Calculated properties

Q: What does r²SCAN give for TiPtCu2Zn [P2_1/m]?
A: The number of 3d electrons per titanium atom in filled states is 3.1, the centroid of the occupied Ti 3d PDOS (EF = 0) is -2.44 eV, the number of 5d electrons per platinum atom in filled states is 9.1, the centroid of the occupied Pt 5d PDOS (EF = 0) is -4.16 eV, the number of 3d electrons per copper atom in filled states is 9.7 and the centroid of the occupied Cu 3d PDOS (EF = 0) is -3.23 eV.